amorphous Si3N4 film surface with NH2 and NH site densities of 4.3 and 4.3 nm⁻², respectively, reaction [C2H3O2]* + RuCp2 → C5H5* + [C2H3O2]Ru(C5H5) (RuCp2 = bis(cyclopentadienyl)ruthenium) at a full inhibitor layer of acetic acid (bound by AcOH + NH2* → C2H3O2* + NH3; 4.3 per nm²), lateral cell area: 1.16 nm² by HSE06-D3(BJ)//r²SCAN+rVV10 (remark: not checked against measurements; from a constrained structure, not a true saddle; its edge-sharing tetrahedra may be unusually reactive; one patch of a glass that a learned potential made; the slab has a lower form) → saddle-point energy relative to the isolated reactants 4.27 eV, barrier height measured from the adsorbed state 5.08 eV
amorphous SiO2 with 4.1 OH/nm², reaction O-[C3H9Si]* + HfCp2Me2 → O-Hf(C5H5)2Me* + [C3H9Si]Me (HfCp2Me2 = bis(cyclopentadienyl)dimethylhafnium) at a full inhibitor layer of (dimethylamino)trimethylsilane (bound by SiMe3(NMe2) + H* → SiC3H9* + C2H7N; 2.8 per nm²), lateral cell area: 1.45 nm² by optB88-vdW//r²SCAN+rVV10 (remark: not checked against measurements; a higher saddle may lie on the way; from a constrained structure, not a true saddle; one patch of a glass that a learned potential made; the slab has a lower form) → saddle-point energy relative to the isolated reactants 2.21 eV, barrier height measured from the adsorbed state 3.00 eV
W(110) (clean surface), reaction HfCp(NMe2)3 → C11H22HfN3* + H* (by C-H scission; HfCp(NMe2)3 = (cyclopentadienyl)tris(dimethylamido)hafnium) at a full inhibitor layer of trichloro(propyl)silane (bound by Si(nPr)Cl3 → SiC3H7* + 3 Cl*; 1.3 per nm²), lateral cell area: 1.48 nm² by optB88-vdW//r²SCAN+rVV10 (remark: not checked against measurements; the inhibitors move aside, over an unknown barrier) → saddle-point energy relative to the isolated reactants -0.47 eV, barrier height measured from the adsorbed state 0.66 eV, ΔE‡ shift of the TS level by the inhibitor (inhibited − uninhibited, best site on each) 2.05 eV, energy change of reaction from isolated reactants to adsorbed products -1.41 eV
Ru(0001) (clean surface), reaction Hf(OtBu)4 → C16H35HfO4* + H* (by C-H scission; Hf(OtBu)4 = tetrakis(tert-butoxo)hafnium) at a full inhibitor layer of butanal (bound by butanal → C4H7O* + ½ H2; 3.8 per nm²), lateral cell area: 1.57 nm² by rev-vdW-DF2//r²SCAN+rVV10 (remark: not checked against measurements; the inhibitors move aside, over an unknown barrier) → saddle-point energy relative to the isolated reactants 1.00 eV, barrier height measured from the adsorbed state 1.92 eV, ΔE‡ shift of the TS level by the inhibitor (inhibited − uninhibited, best site on each) 2.55 eV, energy change of reaction from isolated reactants to adsorbed products 0.94 eV
amorphous Al2O3 with 7.2 OH per nm², reaction [C11H19O2]* + MoO2Cl2 → Cl* + [C11H19O2]MoO2Cl* at a full inhibitor layer of 2,2,6,6-tetramethyl-3,5-heptanedione (enol) (bound by Hthd + OH* → C11H19O2* + H2O; 1.8 per nm²), less one molecule per cell,, 1.11 nm² cell by optB88-vdW//r²SCAN+rVV10 (remark: not checked against measurements; one patch of a glass that a learned potential made; the slab has a lower form) → saddle-point energy relative to the isolated reactants -0.34 eV, barrier height measured from the adsorbed state 1.37 eV